Simulation summary

formula, symmetry, experiment, functional, result
Na3MnIn3Br8, R-3m, -, HSE06, computed least direct gap 3.13 eV
MnUI6, P-31m, -, HSE06, computed least direct gap 2.46 eV
KRuInH6, P312, -, r2SCAN, computed least direct gap 2.42 eV
Sr2GaAsTe5, Cmc21, -, r2SCAN+rVV10, computed least direct gap 1.18 eV; computed band gap with spin-orbit coupling 0.84 eV
La2SiO4I2, P-1, -, HSE06, computed least direct gap 4.56 eV; computed band gap with spin-orbit coupling 4.33 eV; computed least direct gap with spin-orbit coupling 4.33 eV
orthorhombic CsAgCl2, -, "optical gap 4.38 eV (powder, indirect, microcrystals grown with NaCl additive (Na/Ag = 0.5), Tauc plot)", GW (G0W0@r2SCAN), computed least direct gap 5.06 eV; quasiparticle weight at valence top 0.79; quasiparticle weight at conduction bottom 0.84; computed band gap with spin-orbit coupling 4.57 eV; computed least direct gap with spin-orbit coupling 5.00 eV
chloromenite (Cu9O2(SeO3)4Cl6), -, -, HSE06, computed least direct gap 2.87 eV
Na2YInBr6, R3, -, HSE06, computed least direct gap 4.16 eV; computed band gap with spin-orbit coupling 4.00 eV